- the reaction Al(CH3)2* + CuI* → Al(CH3)2I* + Cu* on Al/Cu-terminated η2-CuAl(001) (axes b < c < a): harmonic transition-state theory on optB88-vdW//rev-vdW-DF2 (remark: the same calculation in rev-vdW-DF2 missed its lab check on barriers) log10 of the forward rate constant in s⁻¹ (200 °C, per site at unit coverages) 5.4, log10 of the forward rate constant in s⁻¹ (300 °C, per site at unit coverages) 6.7, log10 of the forward rate constant in s⁻¹ (400 °C, per site at unit coverages) 7.6, log10 of the backward rate constant in s⁻¹ (300 °C, per site at unit coverages) 8.7
- bond cleavage in Al(CH<sub>3</sub>)<sub>2</sub>Cl* yielding Al(CH<sub>3</sub>)<sub>2</sub>* and Cl* on the Al/Ir-terminated (110) facet of IrAl decorated with Ir adatoms at 15.6 nm⁻², in-plane cell area 1.02 nm²: harmonic transition-state theory on RPBE//rev-vdW-DF2 (remark: a bond is so stretched that an adsorbate may be little more than its pieces; an adsorbed state may be short-lived; it may split as it lands; the barrier may be far too high, as the path may not begin at the reactant's lowest pose; may be too fast, as any rise to the separated fragments isn't counted) log10 of the forward rate constant in s⁻¹ (200 °C) 9.8, log10 of the forward rate constant in s⁻¹ (300 °C) 10.3, log10 of the forward rate constant in s⁻¹ (400 °C) 10.7
- reaction Al(acac)(CH3)* → Al(acac)* + CH3* on Al/Cu-terminated θ-CuAl2(101), acac: acetylacetonate: harmonic transition-state theory on rev-vdW-DF2 (remark: this method missed its lab check on barriers) log10 of the forward rate constant in s⁻¹ (200 °C) 3.0, log10 of the forward rate constant in s⁻¹ (300 °C) 4.8, log10 of the forward rate constant in s⁻¹ (400 °C) 6.0, log10 of the backward rate constant in s⁻¹ (300 °C, per site at unit coverages) 10.2
- HI(ads) → H(ads) + I(ads) over Rh(111) at 3.0 nm⁻² CH<sub>2</sub>CHCH<sub>2</sub> precoverage, in-plane cell area 1.01 nm²: harmonic transition-state theory on RPBE//rev-vdW-DF2 (remark: an adsorbed state may be short-lived; the saddle is mainly another motion than the bond's breaking; the reactant is unbound in this method, so this means little) log10 of the forward rate constant in s⁻¹ (200 °C) 13.0, log10 of the forward rate constant in s⁻¹ (300 °C) 13.0, log10 of the forward rate constant in s⁻¹ (400 °C) 12.9